Simulation summary

When HgCu2SbS4 (I-42m) is calculated with PBEsol, the atomic volume is 21.5 Å³/atom. When Rb2SrCaAsP (Pmm2) (SL with (m, n) = (1, 1)) is calculated with r2SCAN, the atomic volume is 36.3 Å³/atom.